Within r²SCAN+rVV10, cubic Hg3ZnS4 in P-43m, No. 215 is found to have a formation energy of -0.38 eV/atom.
orthorhombic Sc4As3Te in Cmmm, No. 65 was studied in r²SCAN+rVV10, where its formation energy equals -1.56 eV/atom.
cubic Zn3BeS4 in P-43m, No. 215 was studied in r2SCAN, where its formation energy equals -1.02 eV/atom.
rhombohedral Mg2InB2 in R-3m, No. 166 was studied in r2SCAN, where its formation energy equals -0.13 eV/atom.